Computed values

r2SCAN molecular dynamics run on Si(100)-(2×1), with one Br on each dimer atom, one impact of a neutral 50 eV Ar atom, incident at 30° from the normal, on a line that passes 1.79 Å from Br 2.1 Å above the top and 1.40 Å from Si at the top, slab at 0 K, depths below the host's highest atom, negative above it (remark: one trajectory, not a mean) finished: projectile kinetic energy at 26.7 fs = 43.64 eV, projectile kinetic energy at 31.2 fs = 43.43 eV, projectile kinetic energy at 47.9 fs = 14.12 eV, projectile kinetic energy at 192.5 fs = 1.08 eV, projectile kinetic energy at 322.7 fs = 1.41 eV, projectile kinetic energy at 418.1 fs = 1.64 eV
r2SCAN molecular dynamics run on fluorinated monoclinic HfO2(-111), with 18.3 F per nm², one impact of a neutral 25 eV Ar atom, incident at 30° from the normal, on a line that passes 1.02 Å from F 1.2 Å above the top and 1.97 Å from F 1.0 Å above the top, slab at 0 K, at the moment of the greatest force on the projectile (remark: the total energy wasn't well conserved; one trajectory, not a mean) finished: instantaneous projectile kinetic energy = 15.48 eV
r2SCAN molecular dynamics run on monolayer of WSe2, one impact of a neutral 25 eV Ar atom, incident along the normal, on a line that passes 1.12 Å from Se at the top and 1.16 Å from W 1.7 Å below the top, slab at 0 K, depths below the host's highest atom, negative above it (remark: one trajectory, not a mean) finished: projectile kinetic energy at 59.8 fs = 3.11 eV, projectile kinetic energy at 75 fs = 4.73 eV, projectile kinetic energy at 88.1 fs = 5.65 eV, projectile kinetic energy at 112.3 fs = 6.18 eV, projectile kinetic energy at 124.1 fs = 6.20 eV
r2SCAN molecular dynamics run on bare Ge(100), with buckled dimers (p(2×2)), one impact of a neutral 50 eV Ar atom, incident along the normal, aimed at a point 0.1 Å from the middle of the widest gap between the top atoms, on a line that passes 1.88 Å from Ge 1.6 Å below the top and 0.26 Å from Ge 3.0 Å below the top, slab at 0 K, depths below the host's highest atom, negative above it (remark: one trajectory, not a mean) finished: projectile kinetic energy at 0.8 fs = 50.03 eV, projectile kinetic energy at 5 fs = 50.00 eV, projectile kinetic energy at 9.2 fs = 49.82 eV, projectile kinetic energy at 13.4 fs = 49.07 eV, projectile kinetic energy at 17.7 fs = 46.56 eV, projectile kinetic energy at 22.1 fs = 39.93 eV
r2SCAN molecular dynamics run on clean (100) surface of Si0.5Ge0.5 with a p(2×2) arrangement of buckled dimers, one impact of a neutral 35 eV Ar atom, normal impact, in-plane distance from the aim point 0.80 Å for outermost-layer Ge and 1.81 Å for Ge at depth 1.5 Å, sample at 0 K, depths referenced to the topmost host atom, negative outward (remark: one trajectory, not a mean) finished: projectile kinetic energy at 29.5 fs = 13.00 eV, projectile kinetic energy at 37.5 fs = 14.77 eV, projectile kinetic energy at 60.6 fs = 12.57 eV, projectile kinetic energy at 102.7 fs = 3.35 eV, projectile kinetic energy at 135.7 fs = 3.49 eV, projectile kinetic energy at 182.9 fs = 3.65 eV
r2SCAN molecular dynamics run on rearranged amorphous Si3N4 with F and NH, one impact of a neutral 50 eV Ar atom, normal incidence, impact parameters 0.33 Å to H (1.0 Å deep) and 0.78 Å to N (1.8 Å deep), slab at 0 K, depth measured from the topmost host atom, positive inward (remark: one trajectory, not a mean; a learned potential made the glass) finished: projectile kinetic energy at 0.8 fs = 50.04 eV, projectile kinetic energy at 5 fs = 49.97 eV, projectile kinetic energy at 9.2 fs = 48.89 eV, projectile kinetic energy at 13.5 fs = 42.50 eV, projectile kinetic energy at 16.9 fs = 32.90 eV, projectile kinetic energy at 18.4 fs = 28.92 eV
r2SCAN molecular dynamics run on F-dosed clean W(110), 14.2 F atoms/nm², one impact of a neutral 25 eV Ar atom, incident along the normal, aimed at a point 0.1 Å from the middle of the widest gap between the top atoms, on a line that passes 1.92 Å from F 1.6 Å above the top and 1.74 Å from F 1.2 Å above the top, slab at 0 K, depths below the host's highest atom, negative above it (remark: one trajectory, not a mean) finished: projectile kinetic energy at 40.9 fs = 5.45 eV, projectile kinetic energy at 51.5 fs = 7.71 eV, projectile kinetic energy at 61.9 fs = 8.58 eV, projectile kinetic energy at 71.9 fs = 8.92 eV, projectile kinetic energy at 81.7 fs = 9.00 eV, projectile kinetic energy at 91.6 fs = 9.00 eV
r2SCAN molecular dynamics run on GaN(0001) carrying 3 Cl per 4 outermost Ga, one impact of a neutral 15 eV Ar atom, incidence angle 0° from the normal, aiming point displaced 0.1 Å from the centre of the widest gap between the outermost atoms, closest approach of the incident line 0.89 Å to Ga 0.1 Å down and 0.96 Å to N 0.7 Å down from the top, substrate temperature 0 K, depths taken below the uppermost host atom, with negative values above it (remark: one trajectory, not a mean) finished: projectile kinetic energy at 53.5 fs = 2.87 eV, projectile kinetic energy at 59.1 fs = 1.88 eV, projectile kinetic energy at 101.2 fs = 1.86 eV, projectile kinetic energy at 143.3 fs = 2.21 eV, projectile kinetic energy at 162.9 fs = 2.36 eV, projectile kinetic energy at 202.2 fs = 2.48 eV
r2SCAN molecular dynamics run on α-quartz SiO2(0001) with 9.7 geminal silanols per nm², after 9.7 exchanges per nm² of OH for Cl, one impact of a neutral 50 eV Ar atom, incident along the normal, on a line that passes 1.93 Å from Cl 0.7 Å above the top and 0.54 Å from O 1.4 Å below the top, slab at 0 K, depths below the host's highest atom, negative above it (remark: one trajectory, not a mean) finished: projectile kinetic energy at 0.8 fs = 50.02 eV, projectile kinetic energy at 5 fs = 49.96 eV, projectile kinetic energy at 9.2 fs = 49.55 eV, projectile kinetic energy at 13.4 fs = 48.11 eV, projectile kinetic energy at 17.6 fs = 45.62 eV, projectile kinetic energy at 22 fs = 42.92 eV
r2SCAN molecular dynamics run on unterminated amorphous InGaZnO4, one impact of a neutral 25 eV Ar atom, normal incidence, impact parameters 0.86 Å to O (2.0 Å deep) and 1.02 Å to Zn (2.0 Å deep), slab at 0 K, depth measured from the topmost host atom, positive inward (remark: one trajectory, not a mean; a learned potential made the glass) finished: projectile kinetic energy at 1.2 fs = 25.04 eV, projectile kinetic energy at 7.1 fs = 25.05 eV, projectile kinetic energy at 13 fs = 24.78 eV, projectile kinetic energy at 19 fs = 22.10 eV, projectile kinetic energy at 27.9 fs = 5.22 eV, projectile kinetic energy at 50.4 fs = 1.75 eV
r2SCAN molecular dynamics run on reconstructed variant of F-bearing amorphous Al2O3, one impact of a neutral 25 eV H atom, impinging along the normal, aimed 0.1 Å from the highest Al, with the line 0.84 Å from an F atom 1.3 Å over the top and 0.10 Å from an Al atom in the top level, surface at 0 K, depths below the host's highest atom (above it negative) (remark: one trajectory, not a mean; a learned potential made the glass) finished: projectile kinetic energy at 0.1 fs = 25.01 eV, projectile kinetic energy at 1 fs = 24.99 eV, projectile kinetic energy at 2 fs = 24.76 eV, projectile kinetic energy at 2.9 fs = 23.90 eV, projectile kinetic energy at 3.8 fs = 21.84 eV, projectile kinetic energy at 4.9 fs = 12.57 eV
r2SCAN molecular dynamics run on AlN(0001) terminated by NH2 on 75 % and NH3 on 25 % of the top-layer Al atoms, one impact of a neutral 25 eV Ar atom, normal incidence (θ = 0°), target point 0.1 Å from the highest Al atom, passing 0.75 Å from H 0.6 Å above the top and 0.90 Å from H 0.5 Å above the top, slab held at 0 K, depth below the uppermost host atom (negative values above it) (remark: the total energy wasn't well conserved; one trajectory, not a mean) finished: projectile kinetic energy at 96.9 fs = 0.31 eV, projectile kinetic energy at 127.6 fs = 1.18 eV, projectile kinetic energy at 150.6 fs = 1.86 eV, projectile kinetic energy at 187.1 fs = 2.87 eV, projectile kinetic energy at 203.1 fs = 3.04 eV